Simulation summary

| Formula | Symmetry | Theory | Remark | Mixing enthalpy with respect to P21/m Ag2CO3 and P21/m Ag2CS3 [meV atom⁻¹] |
|---|---|---|---|---|
| Ag4C2SO5 | Pm | PBEsol | doubtful: the cell and its end members may not have kept one structure | -4.348 |